orthorhombic SnNiNd in Pnma | r²SCAN | median phonon energy weighted by contribution to the resistivity at 77 K 10 meV
rhombohedral MoMg3O6 in R-3, electron carriers | r2SCAN + spin-orbit coupling | absolute Seebeck coefficient S(T = 300 K) at doping level N = 1e+18 cm⁻³ -753 uV/K | absolute Seebeck coefficient S(T = 300 K) at doping level N = 1e+19 cm⁻³ -555 uV/K | absolute Seebeck coefficient S(T = 300 K) at doping level N = 1e+20 cm⁻³ -358 uV/K | absolute Seebeck coefficient S(T = 300 K) at doping level N = 1e+21 cm⁻³ -171 uV/K
monoclinic HgAg2GeTeSe3 in Cm | r2SCAN+rVV10 (remark: may be too low, without LO-TO splitting) | highest lattice vibrational frequency 276 cm⁻¹
orthorhombic VHfP in Pnma | r²SCAN | root-mean-square displacement of Hf along one axis at 298 K 0.054 Å | root-mean-square displacement of V along one axis at 298 K 0.056 Å | root-mean-square displacement of P along one axis at 298 K 0.059 Å
monoclinic V3TiO8 in Cc | r2SCAN+U and HSE06 | ω_LO,max 984 cm⁻¹
orthorhombic BeZnTe2 in Pmc2_1 | r²SCAN | powder d_eff 15.1 pm/V | largest nonlinear optical coefficient d with fundamental and second harmonic polarised in the same direction 33.7 pm/V | Miller coefficient 0.061 pm/V
triclinic TaY3O7 in P-1, electron carriers | r2SCAN + spin-orbit coupling | absolute Seebeck coefficient S(T = 900 K) at doping level N = 1e+18 cm⁻³ -749 uV/K | absolute Seebeck coefficient S(T = 900 K) at doping level N = 1e+19 cm⁻³ -550 uV/K | absolute Seebeck coefficient S(T = 900 K) at doping level N = 1e+20 cm⁻³ -352 uV/K | absolute Seebeck coefficient S(T = 900 K) at doping level N = 1e+21 cm⁻³ -157 uV/K
WSe2 in P63mc | r2SCAN+rVV10 and r2SCAN | position of the strongest Raman peak 255 cm⁻¹ | % of total integrated Raman intensity in the dominant peak 74 | Raman efficiency (strongest line) 2600 ×10⁻⁹ per cm per sr | total Raman scattering efficiency 3500 ×10⁻⁹ per cm per sr | average electronic permittivity ε_el 11.61